Simulation summary

[GGA-PBEsol] Ag segregant at the Ti-terminated Ir(111)/TiN(111) coincidence interface, 1 solute per 1.02 nm², 16:13 surface unit cell match, twist angle 13.9°, TiN strain 0.8% and 0.8% (remark: not checked against measurements; an idealized interface, with no sites tried inside the TiN): impurity segregation energy from substitutional solution in bulk iridium, energetically most favourable site (negative if bound) = -0.35 eV
[r²SCAN] Co at the Ir(111)/β-Si3N4(0001) coincidence interface, substitutional solute on the Ir sublattice at 3.3 Å from the interfacial plane, 1.60 nm² per solute, 25:3 supercell matching, rotation 30°, in-plane strain in Si3N4 of 3.2% and 3.2% (remark: not checked against measurements; an idealized interface, with no sites tried inside the Si3N4): ΔE_seg (bulk Ir substitutional reference, negative = exothermic segregation) = -0.15 eV
[r²SCAN] Ir (fcc) sigma-9 (114)[1-10] symmetric tilt boundary containing Mg, Ir substitutional site, 0.8 Å off the boundary plane, 1 solute/1.25 nm² (remark: this method missed its lab check): ΔE_seg (bulk Ir substitutional reference, negative = exothermic segregation) = -0.36 eV